First-principles data

compound; symmetry; system; functional; work function Φ [eV]; experiment
Sc₂Ni₂Si(013) surface; Immm, no. 71; nonmagnetic calculation; DFT (PBEsol); 3.79; -
Nd3ZnO; Cmcm; (130) surface; r²SCAN+rVV10; 2.96; -
Mg5NbRh6; Cmmm; (100) surface; DFT (r2SCAN); 4.25; -
Sc₂CuSb₄(112) surface; P4̄m2, no. 115; -; DFT (r2SCAN); 4.49; -
TiRh3Zn2; Cmmm; (132) surface; r²SCAN+rVV10; 4.64; -
Sc2RuAu; Fm-3m; (111) surface; r²SCAN+rVV10; 3.65; -
Ta₃W₄(001) surface; I4/mmm, no. 139; -; DFT (r2SCAN); 4.16; -
SrRuO3; Pnma; (210) surface; DFT (r2SCAN); 4.21; SrRuO3 (Pnma): work function 5.3 eV
Sc₆As₂S(310) surface; C2/m, no. 12; -; DFT (r2SCAN); 3.37; -
CaIrBe; P4/nmm; (001) surface; r²SCAN+rVV10; 2.72; -
Mg3Al2; P4132; (100) surface; DFT (r2SCAN); 3.86; -
Sc₃Sb₂Se(101̄) surface; C2/m, no. 12; -; DFT (r2SCAN); 3.69; -
Ti2MoIr; Fm-3m; (221) surface; DFT (LDA); 4.20; -
Ni₄Ge₃Si(102̄) surface; P2₁/m, no. 11; nonmagnetic calculation; DFT (r2SCAN); 4.96; -
Pt₂InSn₂(0001) surface; P6₃/mmc, no. 194; -; DFT (r2SCAN); 4.03; -
Co₆Ge₂Si(010) surface; Amm2, no. 38; -; DFT (r2SCAN); 4.55; -
Co2Ir; Cmcm; (130) surface; r²SCAN+rVV10; 4.99; -
Hf₂NbC₃(011̄4) surface; P3̄m1, no. 164; -; DFT (r2SCAN); 3.70; -
LaAu₃(101̄0) surface; P6₃/mmc, no. 194; -; DFT (r2SCAN); 4.29; -
L10 FePd(201) surface; P4/mmm, no. 123; -; DFT (r2SCAN); 4.36; -
ScTiSn(001) surface; I4/mmm, no. 139; -; DFT (r2SCAN); 3.19; -
MgPd(110) surface; P4/mmm, no. 123; -; DFT (r2SCAN); 4.02; -
A15 V₃Sb(100) surface; -; -; DFT (r2SCAN); 3.86; -
Ir₂Si(010) surface; Pnma, no. 62; -; DFT (PBEsol); 5.20; -